Simulation summary

DFT (r2SCAN) run on amorphous InGaZnO4 of low density (5.24 g/cm³), 96 O atoms, defect-free, quenched sample 8 (remark: not checked against measurements; a learned potential made the glass) finished: average initial-state O 1s binding energy shift of the 12 atoms bonded to 2 Ga and 1 Zn, relative to the average over all O atoms = 0.14 eV, average initial-state O 1s binding energy shift of the 5 atoms bonded to 1 Ga and 2 Zn, relative to the average over all O atoms = -0.35 eV, average initial-state O 1s binding energy shift of the 3 atoms bonded to 1 Ga and 3 Zn, relative to the average over all O atoms = 0.17 eV, average initial-state O 1s binding energy shift of the 12 atoms bonded to 2 In and 1 Ga, relative to the average over all O atoms = -0.02 eV, average initial-state O 1s binding energy shift of the 7 atoms bonded to 2 In and 1 Zn, relative to the average over all O atoms = -0.35 eV, average initial-state O 1s binding energy shift of the 6 atoms bonded to 2 In and 2 Zn, relative to the average over all O atoms = 0.10 eV